Simulation summary

We ran r²SCAN on Ag2CuTaS4 in Pmn21 and found that its calculated minimum direct band gap is 1.68 eV and its calculated E_gap with SO coupling is 1.46 eV.
We ran r²SCAN+rVV10 on C10H22N4O10 in C2 and found that its C 2p orbital occupancy per atom is 2.4, its occupied C 2p band centre relative to the VBM is -4.88 eV, its H 1s orbital occupancy per atom is 0.5, its occupied H 1s band centre relative to the VBM is -7.03 eV, its O 2p orbital occupancy per atom is 4.8 and its occupied O 2p band centre relative to the VBM is -2.96 eV.